| formula | symmetry | theory | net magnetization [μB per atom] |
|---|---|---|---|
| Co<sub>5</sub>Ga<sub>3</sub> | Cmmm | r²SCAN | 0.76 |
| FeTiO<sub>3</sub> | Cmcm | r2SCAN+U | 0.00 |
| Na<sub>4</sub>TlCu<sub>3</sub>F<sub>12</sub> | Im-3 | r2SCAN+U | 0.10 |
| Hf<sub>4</sub>CoC<sub>2</sub> | Cmcm | r²SCAN | 0.00 |
| Co2RhS4 | Imma | r²SCAN | 0.00 |
| Rb2ReCl4F2 | C2/m | r2SCAN+rVV10 | 0.00 |
| MnFe4Zn | P-3m1 | r²SCAN | 2.28 |
| Na<sub>4</sub>NpSe<sub>5</sub> | I4/m | r2SCAN+rVV10 | 0.00 |
| Ti2MnRh3 | P4/mmm | r²SCAN | 0.83 |
| KAmSe<sub>4</sub> | P4/nbm | r2SCAN+rVV10 | 1.01 |
| V<sub>3</sub>Ir<sub>4</sub>Zn | P4/mmm | r²SCAN | 0.00 |
| Sc<sub>2</sub>Fe<sub>17</sub>C<sub>2</sub> | C2/m | r²SCAN | 2.00 |